Computed values

With optB88-vdW, we obtain for substitutional Mn on the Cu site in γ-CuBr [F-43m] (1/16 substitution) (remark: doubtful: it includes the strain energy of another functional's geometry) a substitution energy E_sub of 1.09 eV.